Calculated properties

According to hybrid DFT (HSE06), Pt_{Pd} in ErPdCu₄ (F-43m) (1 in 4) (remark: doubtful: the cells may be in different spin or electronic states, so their differences needn't come from the stated change) has a density of states within about 0.4 eV of the Fermi level of 0.386 states/eV per atom, a spin polarisation near the Fermi level of 4.58 %, a net spin moment of the cell of 13.39 μB and a largest spin moment on one atom of 3.081 μB.
At the DFT (r2SCAN) level, the Ag₈Ge (100) surface (I4/mmm) (12.9 Å film) shows a calculated band gap of 0.0 eV.
According to DFT (PBEsol), Mo substituting for Ti in Zr3Ti3Ge2P (P-62m) (1 in 9) has a density of states within about 0.4 eV of the Fermi level of 0.602 states/eV per atom.
At the DFT (r2SCAN) level, SnSTe (R3m) shows a lattice constant a of 7.899 Å and a lattice constant c of 19.16 Å.
At the SG4 level, HfTa₄C₃N (Cm) shows a volume of 12 Å³/atom.
At the optB86b-vdW level, Te substituting for P (next to 3 Nb and 3 Ta) in TaNbMoP3 (P3m1) (1 in 12) (remark: doubtful: it includes the strain energy of another functional's geometry) shows a substitution energy of 2.5 eV.
At the r2SCAN+D3(BJ)-ATM level, B3N2P (I-4m2) (remark: doubtful) shows a hole mass (harmonic mean over directions) of 0.278 m_e.
According to revTPSS, the (11-20) surface of Al5P2As2Sb (R3m) (8.0 Å film) has an ionization energy of 5.2 eV.
According to DFT (r2SCAN), AIS (AgInS₂) (Pmn2₁) has a lattice constant a of 4.138 Å, a lattice constant b of 8.313 Å and a lattice constant c of 5.805 Å.
According to DFT (r2SCAN), Y_{Ag} in φ-AgIn₂ (12.5% Y) has a mean distance from the doped site to its 10 nearest neighbours of 3.183 Å and a change in volume per atom of 3.405 %.
At the DFT (r2SCAN) level, the PdZrAs₂ (100) surface (P4/nmm) (3.9 Å film) (remark: doubtful) shows a density of states within about 0.2 eV of the Fermi level of 0.347 states/eV per atom.
At the DFT (PBEsol) level, a neutral Zn vacancy (4-fold site) in Sr2Au4Zn3Ga (P-4m2) (30-atom cell, from the pure elements) shows a defect formation energy of 0.8 eV.
At the optPBE-vdW level, ordered Sn₀.₄Ge₀.₆ (I4₁) shows a density of states within about 0.4 eV of the Fermi level of 0.065 states/eV per atom.
At the DFT (PBEsol) level, P_{O} (2-fold site) in alpha-vanadia (Pmmn) (10% P) shows a net spin moment of the cell of 1 μB and a largest spin moment on one atom of 0.377 μB.
At the DFT (r2SCAN) level, neutral Cr_{Rh} in CrIr₂Rh (I-4m2) (32-atom cell) (remark: doubtful) shows a net spin moment of the cell of 16.11 μB.
According to DFT (r2SCAN), Fe_{Al} (next to 4 Rh and 4 Ru) in Ru₂Rh₃CoAl₆ (Fmmm) (1 in 12) has a lattice constant a of 5.917 Å, a lattice constant b of 5.917 Å, a lattice constant c of 17.70 Å, a mean distance from the doped site to its 8 nearest neighbours of 2.573 Å and a change in volume per atom of 0.043 %.
At the DFT (r2SCAN) level, Hg_{Ga} in CaZn₃Ga (I4mm) (1 in 5) shows a lattice constant a of 4.196 Å, a lattice constant c of 10.78 Å, a mean distance from the doped site to its 5 nearest neighbours of 2.671 Å and a change in volume per atom of 1.741 %.
At the r2SCAN+D3(BJ) level, Hf₂TiTe₉ (P-1) shows a density of states within about 0.4 eV of the Fermi level of 0.297 states/eV per atom and an energy of mixing from HfTe3 and TiTe3 in the P21/m structure of 4.990 meV/atom.
At the HISS level, an atomically thin sheet of Ti₂Pt₃S₅Se₅ (Cm) (1 layer) (remark: doubtful: this k-mesh is coarse for a metal) shows an electron affinity of 4.9 eV.
According to hybrid DFT (HSE06), the TaCo₂B₄ (001) surface (Immm) (12.4 Å film) (remark: doubtful: it includes the strain energy of another functional's geometry) has a surface energy of 3.1 J/m2.
According to DFT (r2SCAN), neutral Mgᵢ in Mg₃CuAl₃Ge₂ (P31m) (27-atom cell) has a largest shift of a host atom of 2.643 Å.
At the MACE-MPA-0 (machine-learned potential) level, the (001) surface of V2Ru (Cmcm) (4.2 Å film) shows a surface energy of 2.3 J/m2.
According to HSE12, ZrSnTe₄ (Cmc2₁) has a calculated smallest direct gap of 0.911 eV.
In the lab, ZnTe (P63mc) shows a = 4.31, c = 7.09 Å (hexagonal high-temperature form, high-temperature form, above 430 C). In the lab, ZnTe (F-43m) shows a density of 5.6 g/cm³. According to hybrid DFT (HSE06), wurtzite zinc telluride (P6₃mc) has a lattice constant a of 4.334 Å, a lattice constant c of 7.128 Å, a density of 5.527 g/cm³, a mean distance to the nearest neighbour of 2.659 Å and a mean distance from Te to its 4 nearest neighbours of 2.661 Å.